## Na2SnTeO6 [P2_1/c, monoclinic]
r²SCAN results
remark: without LO-TO splitting
highest-frequency Γ mode without LO–TO splitting: 806 cm⁻¹

## Y2MgGe2 [P4/mbm, tetragonal]
r²SCAN results
ħΩ_p: 2.7 eV
root-mean-square Fermi velocity: 0.51 ×10⁶ m/s
logarithmic average phonon frequency ω_log: 18 meV
λ-weighted rms phonon frequency √⟨ω²⟩: 20 meV
Eliashberg function moment 2∫ω α²F(ω) dω: 74 meV²
phonon energy at 50% of the integrated e-ph coupling strength λ: 19 meV

## Ca2NbWN5 [Cmc2_1, orthorhombic], at a temperature of 600 K
r²SCAN results
third-order force as a percentage of the second-order force for classical thermal displacements: 21
four-phonon scattering as a percentage of all scattering of heat-carrying phonons: 8
percentage contribution of tunneling to thermal conductivity: 22

## BaIn2Te4 [Cccm, orthorhombic]
r²SCAN+SOC results
remark: The undoped crystal's own electrons and holes change the coefficient by 10 μV/K or more up to 10¹⁸ per cm³ at 900 K, and the second set's often at heavier doping and lower temperature too. Those values hang on the gap, and on giving electrons and holes the same relaxation time. r2SCAN usually makes a gap too narrow. HSE06 gives these bands a gap of 1.40 eV
undoped a-axis Seebeck coefficient at 600 K: -401 μV K⁻¹
undoped a-axis Seebeck coefficient at 900 K: -284 μV K⁻¹
b-axis Seebeck coefficient αb (undoped, T = 600 K): -500 μV K⁻¹
b-axis Seebeck coefficient αb (undoped, T = 900 K): -319 μV K⁻¹
undoped thermopower at 600 K with ∇T along c: -624 μV K⁻¹
undoped thermopower at 900 K with ∇T along c: -426 μV K⁻¹

## HfW2O8 (hafnium tungstate) [P2_13, cubic]
r²SCAN results
NLO coefficient d_powder: 0.42 pm/V
maximum SHG coefficient d for parallel pump and harmonic polarizations: 0.58 pm/V
n: 1.819
nonlinear optical Miller delta δM: 0.034 pm/V

## Na2Li2B2O5 [Cmcm, orthorhombic]
r²SCAN results
nearest-neighbour B–O distance: 1.35 Å
nearest-neighbour Li–O distance: 1.88 Å
nearest-neighbour Na–O distance: 2.31 Å

## AgBiSeS [P63mc]
r²SCAN+rVV10 and r²SCAN results
position of the strongest Raman peak: 102 cm⁻¹
percent of the area under the Raman spectrum due to the strongest band: 44
absolute Raman efficiency of the dominant peak: 17000 ×10⁻⁹ per cm per sr
combined scattering efficiency of all Raman-active modes: 39000 ×10⁻⁹ per cm per sr
average high-frequency dielectric constant ε∞: 12.75

## Ba2P2Se6 (barium hexaselenohypodiphosphate) [P2_1/c, monoclinic], at a temperature of 300 K
r²SCAN+rVV10 results
third-order force as a percentage of the second-order force for classical thermal displacements: 17
four-phonon scattering as a percentage of all scattering of heat-carrying phonons: 9
percentage contribution of tunneling to thermal conductivity: 12

## L21 LuCu2In
r²SCAN results
temperature coefficient of resistance (TCR) at room temperature: 0.35 % per K
electrical resistivity at 77 K: 2.8 uOhm cm
resistivity of a 8 nm nanowire along the most favorable of the three axes at room temperature: 26 uOhm cm
current-weighted electron mean free path at room temperature: 10 nm
Drude relaxation time at room temperature: 12 fs
carrier thermal conductivity at room temperature according to the Wiedemann–Franz law: 52 W/(m K)

## GaPO4 (gallium orthophosphate) [C222_1, orthorhombic], hole-type charge carriers
HSE06+SOC results
remark: The holes are so heavy that they may hop rather than move in bands, which the calculation assumes
maximum PF/τ at room temperature: 17 ×10¹⁰ W/(m K² s)
maximum PF/τ at 600 K: 18 ×10¹⁰ W/(m K² s)
maximum PF/τ at 900 K: 16 ×10¹⁰ W/(m K² s)

## ordered In0.5Al0.5Sb [P-4m2, tetragonal], at a temperature of 600 K
r²SCAN+rVV10 results
third-order force as a percentage of the second-order force for classical thermal displacements: 25
four-phonon scattering as a percentage of all scattering of heat-carrying phonons: 27
percentage contribution of tunneling to thermal conductivity: 1

## La2ZnSnS5 [Cmc2_1, orthorhombic], hole-type charge carriers
r²SCAN+SOC results
remark: The undoped crystal's own electrons and holes change the coefficient by 10 μV/K or more up to 10¹⁹ per cm³ at 900 K, and the second set's often at heavier doping and lower temperature too. Those values hang on the gap, and on giving electrons and holes the same relaxation time. r2SCAN usually makes a gap too narrow. HSE06 gives these bands a gap of 1.09 eV
S (900 K, doping 1e+18 cm⁻³): 111 μV K⁻¹
S (900 K, doping 1e+19 cm⁻³): 472 μV K⁻¹
S (900 K, doping 1e+20 cm⁻³): 316 μV K⁻¹
S (900 K, doping 1e+21 cm⁻³): 134 μV K⁻¹